Task: estimate the r²SCAN result for a Nb-for-Ti substitution (Nb_{Ti}) in TiVRu (space group #107) (substituted fraction x = 1/9).
Answer: cell parameter a 3.014 Å, c-axis lattice parameter 9.379 Å, mean dopant-site bond length (CN = 14) 2.841 Å and change in cell volume per atom 0.617 %

Q: What does PBEsol give for a (100)-oriented LaRuGe3 surface (space group #107) (4.4 Å thick layer)?
A: The density of states within about 0.2 eV of the Fermi energy is 0.558 states/eV per atom.

Task: estimate the PBEsol result for a Bi-for-Zr substitution (BiZr) in BZO (space group #74) (substituted fraction x = 1/8).
Answer: cell parameter a 5.931 Å, lattice constant b 8.379 Å, c-axis lattice parameter 5.953 Å, mean dopant-site bond length (CN = 6) 2.194 Å and change in cell volume per atom 1.478 %

Q: What does r2SCAN+SOC give for a Pt-for-Ni substitution (PtNi) in Ti3Ni (space group #44) (substituted fraction x = 1/9)?
A: The density of states within about 0.4 eV of the Fermi energy is 1.097 states/eV per atom.